First-principles data

[HSE06] Cd4Te3S in Pmn21, vacancy on the S sublattice: E(0/2+) - E_VBM = 0.78 eV, E_CBM - E(0/2+) = 0.86 eV
[PBE0] alpha-quartz silica, defect pair of a H interstitial defect and a H interstitial defect (remark: H_i–H_i(+2) is lower with its parts further apart): E(0/2+) - E_VBM = 3.09 eV
[HSE06] palmierite-type barium orthovanadate, Si substituting for vanadium: E(0/+) - E_VBM = 0.76 eV, E_CBM - E(0/+) = 4.63 eV, E(−/0) - E_VBM = 1.32 eV, E_CBM - E(−/0) = 4.06 eV
[HSE06] Sr2CuO2Br in R-3m, antisite Sr on the Cu sublattice: E(0/+) - E_VBM = 3.42 eV, E_CBM - E(0/+) = 0.77 eV, E(−/0) - E_VBM = 3.79 eV, E_CBM - E(−/0) = 0.40 eV
[r2SCAN with HSE06 band edges] TbPtSb in F-43m, O on Sb's site (remark: 4f levels left out): E(−/0) - E_VBM = 0.31 eV, E_CBM - E(−/0) = 0.50 eV
[DD-RSH-CAM] CaSb10O10S6 in C2/c, Te substituting for Sb, crystallographic site 8f, atomic coordinates (0.23, 0.41, 0.13) (remark: The perfect crystal gains by a distortion that a defect or a carrier set off in another calculation, so it is probably unstable at 0 K, and these numbers are for the undistorted form): E(−/+) - E_VBM = 1.50 eV, E_CBM - E(−/+) = 1.39 eV
[HSE06] SrHg2O2Cl2 in P21/c, Li on Sr's site (remark: further charges may be stable): E(0/+) - E_VBM = 0.15 eV, E_CBM - E(0/+) = 2.93 eV, E(−/0) - E_VBM = 0.64 eV, E_CBM - E(−/0) = 2.44 eV
[HSE06] SrCuInS3 in P21/m, vanadium substituting for Cu: E(2−/−) - E_VBM = 1.62 eV, E_CBM - E(2−/−) = 0.05 eV
[HSE06] Na2Li(NH2)3 in P42/m, vacancy on the N sublattice, 8k site at (0.2, 0.72, 0.34) (remark: further charges may be stable): E(0/+) - E_VBM = 3.96 eV, E_CBM - E(0/+) = 0.03 eV
[r2SCAN with HSE06 band edges] rhombohedral double perovskite Ba2BiSbO6, Pb substituting for Bi (remark: further charges may be stable): E(−/+) - E_VBM = 1.03 eV, E_CBM - E(−/+) = 1.84 eV
[r2SCAN with HSE06 band edges] lanthanum selenite in Pnma, Hf substituting for La: E(−/+) - E_VBM = 2.94 eV, E_CBM - E(−/+) = 2.12 eV, E(3−/−) - E_VBM = 3.84 eV, E_CBM - E(3−/−) = 1.22 eV
[DD-RSH-CAM] CsSnSe3 in P-1, Br substituting for Se, Wyckoff site 2i, x = 0.34, y = 0.21, z = 0.95 (remark: further charges may be stable): E(−/+) - E_VBM = 1.91 eV, E_CBM - E(−/+) = 0.53 eV
[HSE06] MgGa2GeN4 in I-42m, N vacancy: E(−/0) - E_VBM = 3.22 eV, E_CBM - E(−/0) = 0.20 eV
[HSE06] indium gallium zinc oxide in R3m, Be substituting for In: E(2+/3+) - E_VBM = 0.51 eV, E_CBM - E(2+/3+) = 2.52 eV, E(+/2+) - E_VBM = 0.77 eV, E_CBM - E(+/2+) = 2.26 eV, E(−/+) - E_VBM = 1.05 eV, E_CBM - E(−/+) = 1.98 eV
[r2SCAN with HSE06 band edges] osmium ditelluride in Pnnm, F substituting for Te (remark: further charges may be stable): E(0/+) - E_VBM = 0.37 eV, E_CBM - E(0/+) = 0.75 eV, E(−/0) - E_VBM = 0.57 eV, E_CBM - E(−/0) = 0.56 eV
[DD-RSH-CAM] Dy3CuGeSe7 in P63, vacancy on the Cu sublattice (remark: further charges may be stable; 4f levels left out): E(0/+) - E_VBM = 0.39 eV, E_CBM - E(0/+) = 1.89 eV, E(−/0) - E_VBM = 0.39 eV, E_CBM - E(−/0) = 1.89 eV